Calculated properties

interstitial O in amorphous InGaZnO4 of low density (5.53 g/cm³), at a site where it rests at charge 0 as a peroxide ion, with O bonded to Zn at 2.05 Å, Zn at 2.05 Å, Zn at 2.35 Å, and O bonded to Zn at 2.14 Å, In at 2.20 Å, In at 2.26 Å, Fermi level at the conduction band minimum, against ½O2 / HISS (remark: a learned potential made the glass; not checked against measurements, and a related check on crystals missed; a single hole may be bound too weakly; one site in one model) / charged-state formation energy (q = -1): -0.14 eV